monoclinic TbCl2F (C2/c, #15), T = 600 K by DFT-r2SCAN → frequency below which heat is carried in 100 nm grains (50%) 58 cm-1, frequency below which heat is carried in 100 nm grains (90%) 196 cm-1
monoclinic Sr2Cu(PO4)2 (C2/m, #12), T = 600 K by DFT-r2SCAN → frequency below which heat is carried in 100 nm grains (50%) 70 cm-1, frequency below which heat is carried in 100 nm grains (90%) 442 cm-1
rhombohedral BiNiO3 (bismuth nickel oxide) (R3, #146), T = 300 K by r2SCAN+U → frequency below which heat is carried in 100 nm grains (50%) 58 cm-1, frequency below which heat is carried in 100 nm grains (90%) 133 cm-1
rhombohedral Ba3LaYS6 (R-3c, #167), T = 300 K by r2SCAN+rVV10 → frequency below which heat is carried in 100 nm grains (50%) 48 cm-1, frequency below which heat is carried in 100 nm grains (90%) 159 cm-1
rhombohedral Zn3FeCr8S16 (R3m, #160), T = 300 K by DFT-r2SCAN → frequency below which heat is carried in 100 nm grains (50%) 77 cm-1, frequency below which heat is carried in 100 nm grains (90%) 172 cm-1
monoclinic Cs6AlSb3 (P2_1/m, #11), T = 300 K by r2SCAN+rVV10 → frequency below which heat is carried in 100 nm grains (50%) 22 cm-1, frequency below which heat is carried in 100 nm grains (90%) 63 cm-1
triclinic Mn2FeGaO6 (P1, #1), T = 600 K by r2SCAN+U → frequency below which heat is carried in 100 nm grains (50%) 100 cm-1, frequency below which heat is carried in 100 nm grains (90%) 280 cm-1
Sr3SeS2 (P-3m1), at 300 K by r2SCAN+rVV10 → frequency below which heat is carried in 100 nm grains (50%) 81 cm-1, frequency below which heat is carried in 100 nm grains (90%) 132 cm-1
Li2BeSiS4 (I-4), at 300 K by DFT-r2SCAN → frequency below which heat is carried in 100 nm grains (50%) 95 cm-1, frequency below which heat is carried in 100 nm grains (90%) 202 cm-1
BaSrF4 (I41/amd), at 300 K by DFT-r2SCAN → frequency below which heat is carried in 100 nm grains (50%) 64 cm-1, frequency below which heat is carried in 100 nm grains (90%) 204 cm-1
rhombohedral BiScO3 (bismuth scandium oxide) (R3c, #161), T = 300 K by DFT-r2SCAN → frequency below which heat is carried in 100 nm grains (50%) 54 cm-1, frequency below which heat is carried in 100 nm grains (90%) 245 cm-1
cubic AuAl5S8 (F-43m, #216), T = 300 K by DFT-r2SCAN → frequency below which heat is carried in 100 nm grains (50%) 136 cm-1, frequency below which heat is carried in 100 nm grains (90%) 241 cm-1
rhombohedral NiFe2(PO4)3 (R-3c, #167), T = 600 K by r2SCAN+U → frequency below which heat is carried in 100 nm grains (50%) 64 cm-1, frequency below which heat is carried in 100 nm grains (90%) 192 cm-1
CdBr2 (R-3m), at 300 K by r2SCAN+rVV10 → frequency below which heat is carried in 100 nm grains (50%) 41 cm-1, frequency below which heat is carried in 100 nm grains (90%) 91 cm-1
tetragonal BeGeAs2 (I-42d, #122), T = 300 K by DFT-r2SCAN → frequency below which heat is carried in 100 nm grains (50%) 94 cm-1, frequency below which heat is carried in 100 nm grains (90%) 177 cm-1
monoclinic Ba2Bi2O2Se3 (C2/m, #12), T = 300 K by r2SCAN+rVV10 → frequency below which heat is carried in 100 nm grains (50%) 51 cm-1, frequency below which heat is carried in 100 nm grains (90%) 310 cm-1
α-Fe6Ga5, T = 300 K by DFT-r2SCAN → frequency below which heat is carried in 100 nm grains (50%) 58 cm-1, frequency below which heat is carried in 100 nm grains (90%) 183 cm-1
orthorhombic NiPtO4 (Cmmm, #65), T = 600 K by r2SCAN+U → frequency below which heat is carried in 100 nm grains (50%) 123 cm-1, frequency below which heat is carried in 100 nm grains (90%) 258 cm-1
monoclinic Ba3Si4P6 (P2_1/m, #11), T = 300 K by DFT-r2SCAN → frequency below which heat is carried in 100 nm grains (50%) 71 cm-1, frequency below which heat is carried in 100 nm grains (90%) 402 cm-1
monoclinic CuMg2O3 (C2/m, #12), T = 300 K by DFT-r2SCAN → frequency below which heat is carried in 100 nm grains (50%) 150 cm-1, frequency below which heat is carried in 100 nm grains (90%) 398 cm-1
tetragonal HoBi2O4I (P4/mmm, #123), T = 300 K by DFT-r2SCAN → frequency below which heat is carried in 100 nm grains (50%) 73 cm-1, frequency below which heat is carried in 100 nm grains (90%) 306 cm-1
SrY2O4 (Cmcm), at 600 K by DFT-r2SCAN → frequency below which heat is carried in 100 nm grains (50%) 101 cm-1, frequency below which heat is carried in 100 nm grains (90%) 235 cm-1
tetragonal NbO(PO4) (niobium oxide phosphate) (P4/n, #85), T = 300 K by DFT-r2SCAN → frequency below which heat is carried in 100 nm grains (50%) 121 cm-1, frequency below which heat is carried in 100 nm grains (90%) 414 cm-1
Na2BaAl4Si4O16 (Iba2), at 300 K by DFT-r2SCAN → frequency below which heat is carried in 100 nm grains (50%) 65 cm-1, frequency below which heat is carried in 100 nm grains (90%) 331 cm-1